Calculated properties

CoCrSe4 (space group C2/m, no. 12)
functional: r²SCAN+SOC
magnetocrystalline anisotropy constant: 0.078 MJ/m³
magnetocrystalline anisotropy energy: 0.056 meV per magnetic atom

ZrCo4Zn8 (space group I4/mmm)
functional: r²SCAN+SOC
magnetocrystalline anisotropy constant: 0.51 MJ/m³
magnetocrystalline anisotropy energy: 0.14 meV per magnetic atom
anisotropy field: 3.2 T
κ (magnetic hardness): 1.98
upper bound on (BH)_max: 33 kJ/m³

MnSe (space group Amm2)
functional: r²SCAN+SOC
magnetocrystalline anisotropy constant: 0.086 MJ/m³
magnetocrystalline anisotropy energy: 0.025 meV per magnetic atom

Ta5VSn2 (space group P-4m2)
functional: r²SCAN+SOC
magnetocrystalline anisotropy constant: -1.85 MJ/m³
magnetocrystalline anisotropy energy: -1.7 meV per magnetic atom

MnNbS4 (space group P2/m, no. 10)
functional: r²SCAN+SOC
magnetocrystalline anisotropy constant: 0.0064 MJ/m³
magnetocrystalline anisotropy energy: 0.0048 meV per magnetic atom

Sc4CoRhCu2 (space group R-3m)
functional: r²SCAN+SOC
magnetocrystalline anisotropy constant: -0.11 MJ/m³
magnetocrystalline anisotropy energy: -0.089 meV per magnetic atom

Co2Ga3V (space group P4/mmm, no. 123)
functional: r²SCAN+SOC
magnetocrystalline anisotropy constant: 0.41 MJ/m³
magnetocrystalline anisotropy energy: 0.065 meV per magnetic atom

Cr4GeInN2 (space group P-6m2, no. 187)
functional: r²SCAN+SOC
magnetocrystalline anisotropy constant: -0.44 MJ/m³
magnetocrystalline anisotropy energy: -0.070 meV per magnetic atom

CFeGeSc2 (space group P4/mmm, no. 123)
functional: r²SCAN+SOC
magnetocrystalline anisotropy constant: 0.57 MJ/m³
magnetocrystalline anisotropy energy: 0.28 meV per magnetic atom

Fe3GaSc2 (space group R-3m, no. 166)
functional: r²SCAN+SOC
magnetocrystalline anisotropy constant: 0.72 MJ/m³
magnetocrystalline anisotropy energy: 0.14 meV per magnetic atom

Ni2P2Zr (space group P-3m1, no. 164)
functional: r²SCAN+SOC
magnetocrystalline anisotropy constant: -0.068 MJ/m³
magnetocrystalline anisotropy energy: -0.015 meV per magnetic atom

MnRh5Al4 (space group P4/mmm)
functional: r²SCAN+SOC
magnetocrystalline anisotropy constant: -0.12 MJ/m³
magnetocrystalline anisotropy energy: -0.10 meV per magnetic atom

AuCrRh2 (space group P4/mmm, no. 123)
functional: r²SCAN+SOC
magnetocrystalline anisotropy constant: -0.40 MJ/m³
magnetocrystalline anisotropy energy: -0.15 meV per magnetic atom

Co3Hf2 (space group Cmce, no. 64)
functional: r²SCAN+SOC
magnetocrystalline anisotropy constant: 0.45 MJ/m³
magnetocrystalline anisotropy energy: 0.070 meV per magnetic atom

C2CrIn2V3 (space group P3m1, no. 156)
functional: r²SCAN+SOC
magnetocrystalline anisotropy constant: 0.077 MJ/m³
magnetocrystalline anisotropy energy: 0.026 meV per magnetic atom

CrPd2Se6 (space group C2/m, no. 12)
functional: r²SCAN+SOC
magnetocrystalline anisotropy constant: 0.54 MJ/m³
magnetocrystalline anisotropy energy: 0.65 meV per magnetic atom

Co5Cu (space group Amm2, no. 38)
functional: r²SCAN+SOC
magnetocrystalline anisotropy constant: 0.028 MJ/m³
magnetocrystalline anisotropy energy: 0.0023 meV per magnetic atom

V4WPt5 (space group P4/mmm)
functional: r²SCAN+SOC
magnetocrystalline anisotropy constant: -1.78 MJ/m³
magnetocrystalline anisotropy energy: -0.40 meV per magnetic atom

Ta2FePd (space group P4/mmm)
functional: r²SCAN+SOC
magnetocrystalline anisotropy constant: 2.49 MJ/m³
magnetocrystalline anisotropy energy: 0.95 meV per magnetic atom
anisotropy field: 26 T
κ (magnetic hardness): 7.47
upper bound on (BH)_max: 11 kJ/m³

CoGa3Rh4 (space group Pmmm, no. 47)
functional: r²SCAN+SOC
magnetocrystalline anisotropy constant: 0.17 MJ/m³
magnetocrystalline anisotropy energy: 0.11 meV per magnetic atom

TiMoCo6 (space group Pmm2)
functional: r²SCAN+SOC
magnetocrystalline anisotropy constant: 0.71 MJ/m³
magnetocrystalline anisotropy energy: 0.070 meV per magnetic atom